## a free-standing (111) film of 6 cation layers cut from monoclinic (P21/c) HfO2, bare, doped with 1 Si for Hf per 49 Å² cell, dopants in the second cation layer
PBEsol on r²SCAN+rVV10 geometries results
remark: not checked against measurements
Si solution energy E_sol (α-cristobalite as source, monoclinic HfO₂ as by-product): 1.515 eV per Si
dopant-induced shift in the vacuum-level step ΔE_vac (dopant side minus far side): -0.04 eV

## free-standing (101) slab of tetragonal (P42/nmc) ZrO₂ with 6 cation layers, indexed on a 3.6 × 3.6 × 5.2 Å cell, with 2 H2O taken up on each face, doped with 1 Si for Zr per 45 Å² cell, dopants in the outermost cation layer
PBEsol on r²SCAN+rVV10 geometries results
remark: not checked against measurements
Si solution energy E_sol (α-cristobalite as source, monoclinic ZrO₂ as by-product): 0.180 eV per Si

## unsupported slab model of β-Ga₂O₃(100) built from 6 cation layers of the C2/m crystal, indexed on a 12.2 × 3.0 × 5.8 Å cell, 2×1 cell, bare, doped with 1 Si for Ga and 1 N for O per 35 Å² cell, dopants in the second cation layer
LDA on r²SCAN+rVV10 geometries results
remark: not checked against measurements
solution energy (taking up α-cristobalite and NH3 and giving off β-Ga2O3 and H2O): 1.897 eV per Si
dopant-induced shift in the vacuum-level step ΔE_vac (dopant side minus far side): -0.64 eV

## free-standing (101) slab of tetragonal (P42/nmc) Hf₀.₅Zr₀.₅O₂ with 6 cation layers, indexed on a 3.6 × 3.6 × 5.2 Å cell, Hf and Zr in alternate planes, with 2 H2O taken up on each face, doped with 1 Si for Hf per 45 Å² cell, dopants in the outermost cation layer at the face with the higher vacuum level before doping
PBEsol on r²SCAN+rVV10 geometries results
remark: not checked against measurements
Si solution energy E_sol (α-cristobalite as source, monoclinic HfO₂ as by-product): 0.377 eV per Si